Calculated properties

crystal & space group & system & functional & computed band-gap energy [eV] & experiment \\
\hline
LaIrCuZn & R3m & on the lattice of SrIrCuZn & PBEsol+U & 0.00 & - \\
CuMg2AlS4 & I-42m & - & HSE & 3.48 & - \\
Nb$_{3}$MoRu$_{2}$ & Cmmm, No. 65 & +0.75% isotropic strain within the (001) plane & r²SCAN & 0.00 & - \\
Pt & Fm-3m & +3% uniaxial strain along [111] & HSE & 0.00 & unstrained Pt (Fm-3m): band gap = 0 eV (a metal, no gap) \\
MgTa$_{2}$C & R3m, No. 160 & - & HSEsol & 0.00 & - \\
ordered AlAs$_{0.75}$Sb$_{0.25}$ & Pmm2, No. 25 & (001) in-plane biaxial strain of +1%, no out-of-plane cell relaxation & DD-r2SCANH & 1.63 & - \\
SrBrCl & P4/nmm, No. 129 & (1+1) SL & HSE & 5.42 & - \\
RuPt$_{3}$ & Pm$\bar{3}$m, No. 221 & - & HISS+SOC & 0.00 & - \\
Al$_{3}$P$_{2}$Sb & I$\bar{4}$m2, No. 119 & +1% isotropic strain within the (001) plane & HSEsol & 1.60 & - \\
BeZn$_{4}$Se$_{2}$Te$_{3}$ & Cm, No. 8 & - & GW (G0W0 from HSE06) & 2.69 & - \\
KHCl$_{2}$ & I4/mcm, No. 140 & lattice parameters set to KHBr$_{2}$ values & r2SCAN+D3(BJ) & 5.94 & - \\
YMnAl$_{2}$ & Cmcm, No. 63 & - & HSE12s & 0.00 & - \\
CdTlPSe & R3m, No. 160 & lattice parameters set to CdInPSe values & HSE & 0.41 & - \\
Nb$_{3}$TiC$_{2}$Sn$_{2}$ & P3m1, No. 156 & - & GGA-PBEsol & 0.00 & - \\
BeZnS$_{2}$ & I$\bar{4}$2d, No. 122 & - & DD-r2SCANH & 4.62 & - \\
SnHg$_{2}$ZnTe$_{4}$ & R3m, No. 160 & - & PBE0 & 1.37 & - \\